ZrTi3Nb2Sb2 (I4mm) was studied in GGA-PBEsol, where its formation energy per atom equals -0.39 eV per atom.
Within r2SCAN+D3(BJ), a neutral Te monovacancy (site 3 of 4) in Zr3TiTe8 (C2/m) (24-atom cell) is found to have a mean outward relaxation of the nearest neighbours around the defect of 0.318 Å and a largest displacement magnitude among host-lattice atoms of 0.414 Å.
Within GGA-PBEsol, the Ga2PSb(11-20) surface (P3m1) (8.1 Å film) is found to have a specific surface energy of 0.45 J/m2.
Within r²SCAN, TaAu4 (C2/m) is found to have an electronic density of states near the Fermi level (within about 0.4 eV) of 0.608 states/eV per atom.
Within GGA-PBEsol, the YPdAs2(101) surface (P4/nmm) (11.1 Å film) (remark: doubtful: the cells may differ in a second way, such as a distortion that only some of them made, so their differences needn't come from the stated change) is found to have a specific surface energy of 1.04 J/m2.
the IrCo2Ni(11-20) surface (P-6m2) (7.8 Å film) was studied in HSE03, where its work function φ equals 4.29 eV.
Within GGA-PBEsol, LaBi2Sb2 (Cmcm) is found to have an electronic density of states near the Fermi level (within about 0.2 eV) of 0.505 states/eV per atom.
Within GGA-PBEsol, the Mn3Co5Ni2(110) surface (P4/mmm) (6.9 Å film) (remark: not the ground state) is found to have an electronic density of states near the Fermi level (within about 0.2 eV) of 1.226 states/eV per atom, a spin polarization P close to the Fermi level of -36.08 % and a maximum spin magnetic moment on a single atom of 3.824 μB.
Within r²SCAN, the LaPtGe3(100) surface (P2/m) (17.0 Å film) is found to have a work function φ of 4.14 eV.
Within vdW-DF2, the (110) surface of YHfIr2 (P4/mmm) (6.8 Å film) is found to have a work function φ of 4.26 eV.
Within GGA-PBEsol, a thin film exposing the (001) face of Mn4GeS8 (about 14 Å thick (on the ordered crystal's own axes), with Se for the outermost S) is found to have a net spin moment of 0.29 μB/atom.
Within optB86b-vdW, a Zn atom occupying a Ge lattice site in L12 Ni3Ge (1 in 8) (remark: doubtful: it includes the strain energy of another functional's geometry) is found to have a substitution energy E_sub of 0.74 eV.
Au3Cu12Zn10Ag2 (Fmm2) (middle pair) was studied in HISS (remark: doubtful: it includes the strain energy of another functional's geometry), where its pair association energy (negative favors association) equals -0.115 eV.
The (10-11) surface of Sc4S (R-3m) (5.8 Å film) was studied in GGA-PBEsol, where its computed energy gap equals 0.00 eV.
Within r²SCAN, neutral interstitial Ti in Ti8CO4 (P-4m2) (26-atom cell) is found to have a largest displacement magnitude among host-lattice atoms of 1.012 Å.
Within HSE, a Hf atom occupying a Ti lattice site (3-fold site) in Ti4W4C5 (R3m) (1 in 8) is found to have an electronic density of states near the Fermi level (within about 0.4 eV) of 0.336 states/eV per atom.
Within HSE, SrCa2In4O9 (R32) (remark: doubtful: the cell and its end members may not have kept one structure) is found to have an energy relative to the composition-weighted average of Sr3In4O9 and Ca3In4O9 in their R32 forms of -2.556 meV/atom.
Nb substituting for Ca in CaAl2O4 (P21/m) (1 in 4) was studied in r2SCAN+D3(BJ)-ATM, where its net μ_spin per cell equals 1 μB and its maximum spin magnetic moment on a single atom equals 0.607 μB.
Pb substituting for Al in B2 CoAl (Pm-3m) (1 in 16) was studied in PET-MAD-S 1.6 (machine-learned potential), where its substitution energy E_sub equals 3.95 eV.
Au substituting for Sb in famatinite Cu3SbS4 (I-42m) (1 in 4) was studied in r²SCAN, where its substitution energy E_sub equals 1.08 eV.
Within HISS+SOC, the Cs2SnHg2Te4(010) surface (C2/m) (9.4 Å film) is found to have an ionization potential of 4.17 eV.
Within HSE, an As atom occupying a Ge lattice site (site 3 of 5) in SnGe5Si8 (Imm2) (1 in 10) (remark: doubtful: the k-mesh, or the interpolation on it, may be too coarse) is found to have a computed largest spacing between adjacent energy levels near the Fermi level of 0.745 eV.
Within r²SCAN, a thin film exposing the (11-20) face of Pt7Ni2 (about 7 Å thick ({211} on the underlying cubic axes), with Ir for the outermost Pt) is found to have an electronic density of states near the Fermi level (within about 0.2 eV) of 0.985 states/eV per atom, a spin polarization P close to the Fermi level of -9.02 % and a maximum spin magnetic moment on a single atom of 1.184 μB.
the La2NiSn4(110) surface (Amm2) (4.8 Å film) was studied in r²SCAN, where its computed energy gap equals 0.00 eV.